Calculated properties

- one H2S molecule on free-standing graphene with a six-atom hole (one ring): rev-vdW-DF2 on r²SCAN+rVV10 geometries (remark: r2SCAN+rVV10 missed its lab check on the few such cases measured; the molecule can also react with the sheet) energy of physisorption (negative if energetically favourable) -0.276 eV